DFT results

single In atom on freestanding pristine monolayer 1T-TiS2 by rev-vdW-DF2 on r2SCAN+rVV10 geometries (remark: not checked against measurements; assumes that the spin changes freely) → barrier to pass through the sheet from where it lands 4.50 eV
single Ta atom on free-standing ML 1T-HfS2 with a top-bottom S vacancy pair at the shortest possible separation by RPBE on r2SCAN+rVV10 geometries (remark: not checked against measurements) → barrier to pass through the sheet from where it lands 1.88 eV
K atom adsorbed on divacancy-defective free-standing graphene by HSE06+rVV10 on r2SCAN+rVV10 geometries (remark: not checked against measurements) → barrier to pass through the sheet from where it lands 7.23 eV
single Sn atom on free-standing ML h-BN with an B-rich 5-7 tilt grain boundary (B-B bonds, misorientation 21.8°) by r2SCAN+rVV10 (remark: not checked against measurements) → barrier to pass through the sheet from where it lands (from above) 5.93 eV, barrier to pass through the sheet from where it lands (from below) 5.78 eV